DFT results

At the r2SCAN level, monoclinic Hf6Ni2S (C2/m) shows a R at λ = 450 nm of 47 %, a R at λ = 550 nm of 51 %, a R at λ = 633 nm of 50 % and a R at λ = 650 nm of 50 %.

According to r2SCAN + spin-orbit coupling, orthorhombic SrLa2GeN4 (Cmcm) has a VB spin splitting of 0.00 meV, a valence-band spin-splitting coefficient α of 0.00 eV Å, a magnitude of the conduction-band spin splitting of 0.00 meV and a conduction band spin splitting parameter αc of 0.00 eV Å.